Calculated properties

A neutral vacancy on the N sublattice ($\mathrm{V_{N}}$) in lithium zirconium nitride (space group #164) was studied in r2SCAN+rVV10, where its change in net magnetic moment per vacancy equals 0.00 μB.
A neutral vacancy on the Sr sublattice ($\mathrm{V_{Sr}}$) in AgGe$_2$Sr$_2$ (space group #12) was studied in DFT (r2SCAN), where its change in net magnetic moment per vacancy equals 0.00 μB.
A neutral vacancy on the Cd sublattice ($\mathrm{V_{Cd}}$) in spinel CdLu$_2$Se$_4$ was studied in r2SCAN+rVV10, where its change in net magnetic moment per vacancy equals 0.00 μB.
Within DFT (r2SCAN), a neutral vacancy on the O sublattice ($\mathrm{V_{O}}$) in Bi$_{10}$Mo$_3$O$_{24}$ (space group #5) is found to have a change in net magnetic moment per vacancy of 0.00 μB.
A neutral vacancy on the O sublattice ($\mathrm{V_{O}}$) in AlGaO$_3$ (space group #155) was studied in hybrid DFT (HSE06), where its change in net magnetic moment per vacancy equals 0.00 μB.
A neutral O vacancy in La2Ir2O7 (space group Fd-3m) was studied in DFT (r2SCAN), where its change in net magnetic moment per vacancy equals 3.03 μB.
A neutral vacancy on the O sublattice ($\mathrm{V_{O}}$) in Al$_3$CuLi$_4$O$_8$ (space group #166) was studied in DFT (r2SCAN), where its change in net magnetic moment per vacancy equals 0.90 μB.
Within hybrid DFT (HSE06), a neutral O vacancy in ilmenite-type ZnSnO3 (space group R-3) is found to have a change in net magnetic moment per vacancy of 0.00 μB.
A neutral W vacancy in YWN2 (space group P-1) was studied in r2SCAN+rVV10, where its change in net magnetic moment per vacancy equals 0.00 μB.
A neutral vacancy on the vanadium sublattice ($\mathrm{v_{V}}$) in Cs$_2$Se$_3$V (space group #63) was studied in r2SCAN+rVV10, where its change in net magnetic moment per vacancy equals -1 μB.
A neutral vacancy on the O sublattice ($\mathrm{V_{O}}$) in Gd$_2$Mo$_4$O$_{15}$ (space group #2) was studied in DFT (r2SCAN), where its change in net magnetic moment per vacancy equals 0.00 μB.
Within DFT (r2SCAN), a neutral vacancy on the O sublattice ($\mathrm{V_{O}}$) in pyrochlore yttrium dititanate is found to have a change in net magnetic moment per vacancy of 0.00 μB.
A neutral Te vacancy in AgIn2SbTe2 (space group I-4m2) was studied in r2SCAN+rVV10, where its change in net magnetic moment per vacancy equals 0.00 μB.
Within DFT (r2SCAN), a neutral vacancy on the Zn sublattice ($\mathrm{V_{Zn}}$) in Pd$_2$Zn$_5$ (space group #15) is found to have a change in net magnetic moment per vacancy of 0.00 μB.
Within r2SCAN+rVV10, a neutral vacancy on the Te sublattice ($\mathrm{V_{Te}}$) in Cd$_4$Se$_3$Te (space group #25) is found to have a change in net magnetic moment per vacancy of 0.00 μB.
Within DFT (r2SCAN), a neutral vacancy on the O sublattice ($\mathrm{V_{O}}$) in 4H-barium rhodate (space group #194) is found to have a change in net magnetic moment per vacancy of -0.03 μB.